Computed values

r2SCAN gives LuSbO4 (space group C2/m) a ρ_calc of 6.764 g/cm^3, a mean nearest-neighbor separation of 1.968 Å, an a-axis lattice constant of 13.44 Å, a cell length b of 3.969 Å, a unit cell dimension c of 6.946 Å and a conventional unit cell angle β of 107.0 degrees.